First-principles data

Within Boltzmann equation in r²SCAN+rVV10, with S's mass set to 79, ordered MgTe0.75S0.25 (space group P-4m2) (temperature: 300, grain: 20, mass of: S, mass: 79.0) is found to have a r2SCAN Boltzmann-transport lattice thermal conductivity κ_lat at 300 K, averaged over x, y and z, with the mass of one element artificially changed of 8.77 W/m·K, a maximum directional κ_L at 300 K from the r2SCAN phonon Boltzmann transport equation with one element's mass modified of 9.63 W/m·K, a lattice thermal conductivity along the least conductive direction at 300 K (BTE, r2SCAN, one element's atomic mass modified) of 7.04 W/m·K, a κ_L,max/κ_L,min at 300 K (r²SCAN, BTE, mass of one element modified) of 1.37, a κ_lat (avg., isotopically pure, 300 K, r2SCAN-BTE, mass of one element modified) of 9.10 W/m·K and a r²SCAN BTE mode-averaged phonon linewidth normalized by frequency at 300 K with mass substitution on one element of 0.88 %.
Within r²SCAN+rVV10, copper magnesium tin sulfide (Cu2MgSnS4) (space group I-4) is found to have a heat of formation of -0.73 eV atom⁻¹.
Within DFT-r2SCAN, La2ZnSb4 (space group P-4m2) is found to have an ω_log (r2SCAN) of 10.1 meV, a London magnetic penetration depth of the defect-free crystal from r2SCAN of 52 nm, a ξ_0 (clean limit, r2SCAN) of 5764 nm, a relative width of the superconducting gap distribution on the Fermi surface (r2SCAN functional) of 245 % and a λ_ep⟨(ħω)²⟩ with the r²SCAN functional of 53 meV².
Within r²SCAN+rVV10, CdIn4Sb4Se (11-20) (space group R3m) is found to have an IP of 4.90 eV.
Pt3RhSb8 (110) (space group P2/m) was studied in r²SCAN+rVV10, where its surface energy per unit area equals 1.03 J m⁻².
Cl3La3S (space group Pm-3m) was studied in r²SCAN, for the best-conducting or the mean polarisation, where its lowest plasmon excitation energy (polarization-averaged or polarized along the best-conducting direction) equals 3.44 eV.
Within r²SCAN+rVV10, MgO4Ti2 (space group Cmcm) is found to have a transport spin polarisation P_t (negative for minority spin) of 0.00 %, an rms Fermi velocity of 2.66 10⁵ m/s, a minimum plasma frequency over all directions of 1.01 eV, a ρλ product of 23.1 10⁻¹⁶ Ω m², a ρλ along the best axis of 14.8 10⁻¹⁶ Ω m² and a worst-axis ρλ product of 97.7 10⁻¹⁶ Ω m².
BaPdPtSb2 (space group P4/nmm) was studied in DFT-r2SCAN, where its heat of formation equals -0.91 eV atom⁻¹.